Rb4RhO4 (No. 12)
functional: GGA-PBEsol
formation energy: -1.18 eV/atom

In2SiO5 (No. 2)
functional: DFT-LDA
calculated widest gap near the Fermi level: 2.342 eV
calculated gap between filled and empty levels: 2.342 eV

Sn7Ge2Si5 (No. 44), Bi_Sn (site 6 of 7), 1 in 14
functional: r²SCAN
lattice constant a: 4.260 Å
lattice constant b: 4.286 Å
lattice constant c: 42.56 Å
mean distance from the doped site to its 4 nearest neighbours: 2.813 Å
change in volume per atom: 1.137 %

NbWS3Te (No. 6)
functional: r²SCAN
density of states within about 0.4 eV of the Fermi level: 0.421 states/eV per atom

B4P2AsSb (No. 8)
functional: BEEF-vdW
remark: doubtful: it includes the strain energy of another functional's geometry
formation energy: -0.03 eV/atom

Al3P2As (No. 36), Cd_Al (site 2 of 3), 1 in 36
functional: HSE
calculated widest gap near the Fermi level: 2.149 eV
calculated gap between filled and empty levels: 0.000 eV

Y2C(001) surface (No. 227), 5.1 Å film
functional: GGA-PBEsol
density of states within about 0.2 eV of the Fermi level: 0.854 states/eV per atom

Fe3Pd5(110) surface (No. 123), 5.7 Å film
functional: HSEsol
calculated band gap: 0.00 eV

LaNiAgSi2 (P4/nmm), (100) surface, 8.3 Å film
functional: WC
remark: doubtful: it includes the strain energy of another functional's geometry
surface energy: 1.64 J/m2

TaAs2(110) surface (No. 139), 9.6 Å film
functional: r2SCAN+SOC
work function: 4.26 eV

AgTl2VCl6, film with its surfaces parallel to the (10-10) planes, about 12 Å thick (on the ordered crystal's own axes)
functional: HSE
remark: doubtful
electron affinity: 4.17 eV

Zr2Nb2CN (No. 99), Hf_Zr (next to 1 N), 5.56% Hf
functional: r²SCAN
density of states within about 0.4 eV of the Fermi level: 0.625 states/eV per atom

HfTiC2 (Pmmn)
functional: PET-OMAD-S (machine-learned potential)
volume: 11.1 Å³/atom

Nb2V2C3 (R3m), N substituting for C (site 1 of 3), 1 in 12
functional: r²SCAN
substitution energy: -1.17 eV

Ag2AuVS4(100) surface (No. 121), 8.3 Å film
functional: HSEsol+SOC
remark: doubtful: this k-mesh is coarse for a metal
electron affinity: 5.51 eV

MgHf2O5 (No. 63)
functional: r²SCAN
volume: 13.1 Å³/atom

In4As3PS4 (No. 8)
functional: sX-LDA
calculated band gap: 0.00 eV

Sn4Si4C5Ge3 (No. 1), Al_Si (site 2 of 4), 1 in 8
functional: DFT-LDA
density of states within about 0.4 eV of the Fermi level: 0.090 states/eV per atom

VTa3NbC5 (R3m), Mo substituting for Ta (site 3 of 3), 11.1% Mo
functional: r2SCAN-L
density of states within about 0.4 eV of the Fermi level: 0.416 states/eV per atom

Rh2ZnSn4 (No. 166)
functional: HSE
remark: doubtful: it includes the strain energy of another functional's geometry
formation energy: -0.43 eV/atom

Sc4InGa3N8 (P3m1), neutral Ga vacancy (site 2 of 3), 48-atom cell
functional: BEEF-vdW
net spin moment of the cell: 3 μB
largest spin moment on one atom: 0.444 μB

PbCdBr2I2 (No. 12)
functional: rVV10
remark: doubtful
hole mass (harmonic mean over directions): 0.736 m_e

Hf2Pd2Au, film with its surfaces parallel to the (001) planes, about 10 Å thick (on the ordered crystal's own axes), with Cu for the outermost Au
functional: r²SCAN
density of states within about 0.2 eV of the Fermi level: 0.737 states/eV per atom

TiRuFeGe (F-43m), (110) surface, 10.4 Å film
functional: GGA-PBEsol
work function: 4.45 eV